Simulation summary

According to r2SCAN+U, Co2FeOsO6 (R3) has a volume of 10.5 Å³/atom. At the r2SCAN+rVV10 level, CoNb4SiTe4 (Ibam) shows a shear modulus of 27 GPa and a Young's modulus of 67 GPa. According to r2SCAN+rVV10, Sn2MoTe5 (P312) has a formation energy of -0.24 eV/atom. According to r2SCAN+U, CuBe4O5 (P-4m2) has a formation energy of -2.58 eV/atom. According to r2SCAN+rVV10, SiSb4 (P21/m) has a volume of 29.0 Å³/atom. At the diffusion Monte Carlo on cohesion (with LDA's fixed nodes) level, BaI2 (P4_2/mnm) shows a cohesive energy by diffusion Monte Carlo of 3.62 eV per atom. In the lab, BaI2 (Pnma) shows a cohesive energy of 237 kcal/mol. According to r2SCAN meta-GGA, LuNbO3 (P-1) has a density of 8.51 g/cm³ and a cohesive energy of 7.04 eV/atom. At the r2SCAN meta-GGA level, Ba3SrCu2Se4 (P3) shows a formation energy of -1.84 eV/atom. According to r2SCAN meta-GGA, Ca2NbMoO6(100) (P2_1/c) has a surface energy of 1.47 J/m2. According to r2SCAN meta-GGA, InMo3N5 (Cmcm) has a net magnetic moment of 0.00 μB/atom. At the r2SCAN meta-GGA level, Pb3Cu8O16 (P-4) shows a volume of 11.5 Å³/atom. According to r2SCAN meta-GGA, Ti4Ru3Cu3 (P2_1/m) (remark: the magnetic order is undecided) has a net magnetic moment of 0.01 μB/atom. At the rev-vdW-DF2 level, Tb2OI2 (R-3m) shows a formation energy of -1.90 eV/atom. At the r2SCAN meta-GGA level, Y4MnN5 (Pmmn) shows a formation energy of -1.65 eV/atom. At the r2SCAN+DMFT at 600 K with a fixed double counting, paramagnetic level, Dy2Mn3Co7 (P-3m1) (double counting: fixed, kelvin: 600) (remark: 4f levels left out; 4f moments left out) shows a paramagnet's gap by DMFT of 0.0 eV, a paramagnet's largest lasting local moment along one axis by DMFT of 3.71 μB and a largest instantaneous local moment along one axis by DMFT of 3.84 μB. At the r2SCAN meta-GGA level, Sr2LaO3 (Pnma) shows a net magnetic moment of 0.00 μB/atom. According to r2SCAN meta-GGA, MgAl2SiO6 (P-1) has a density of 3.48 g/cm³, an energy above competing phases of 18 meV/atom and a cohesive energy of 6.23 eV/atom. According to r2SCAN+rVV10, TlAgHgTe2 (Pmc21) has a net magnetic moment of 0.00 μB/atom. At the r2SCAN meta-GGA level, CuMgOF2 (P2/m) shows a formation energy of -2.52 eV/atom. According to r2SCAN+rVV10, Pt3Se2 (P-3m1) has a calculated band gap of 0.00 eV. At the r2SCAN meta-GGA level, TiTaC2 (R-3m) shows a formation energy of -0.90 eV/atom. According to r2SCAN+rVV10, GeIrF8 (P2/c) has a volume of 11.9 Å³/atom. According to r2SCAN+U, KAgNiF6 (F-43m) has a formation energy of -2.01 eV/atom. According to r2SCAN+rVV10, Sc2V3Sb4 (Cm) has a largest atomic moment of 2.16 μB, a magnetisation of 0.01 T and a size of the spin polarisation at Fermi level of 5 %. At the r2SCAN meta-GGA level, Sr3SnOS4 (I-43m) shows a volume of 25.3 Å³/atom. According to r2SCAN meta-GGA, HfMn (Pm-3m) has a shear modulus of 18 GPa and a Young's modulus of 50 GPa. According to r2SCAN meta-GGA, TlOsO3 (R-3) has a density of 8.51 g/cm³, an energy above competing phases of 23 meV/atom and a cohesive energy of 4.79 eV/atom. At the r2SCAN+U level, Sr2YMnO5 (P4/nmm) shows a volume of 14.1 Å³/atom. At the r2SCAN meta-GGA level, Sr2Lu2O5 (Pbam) shows a formation energy of -3.43 eV/atom. At the HSE06 hybrid DFT level, TcAs4 (P-1) shows a calculated band gap of 0.97 eV. At the PBEsol, quasi-harmonic to first order level, ReN2 (P2_1/c) shows a mean linear thermal expansion at 300 K by PBEsol of 3.2 10⁻⁶/K, a mean linear thermal expansion from 300 to 1000 K by PBEsol of 4.6 10⁻⁶/K, a mean Grüneisen parameter at 300 K by PBEsol of 1.35 and a thermal pressure coefficient at 300 K by PBEsol of 3.87 MPa/K. According to HSE06 hybrid DFT, K9Co7O16 (P2) has a net magnetic moment of 0.19 μB/atom.